r²SCAN predicts that RbMg4BiAs2 [#123] has a theoretical energy band gap of 1.05 eV.
HSE06 predicts that LiBPO4F [P21] has a theoretical energy band gap of 8.52 eV.